Calculated properties

compound & space group & case & theory & result \\
\hline
monoclinic SrLaO$_{4}$(010) & Cm & 10.1 Å slab & BLYP & D(E) averaged from about 0.2 eV below to about 0.2 eV above E$_{F}$ 1.204 states/eV per atom \\
BaNiSn & P213 & (110) surface, 9.7 Å film & SG4 & WF 2.39 eV \\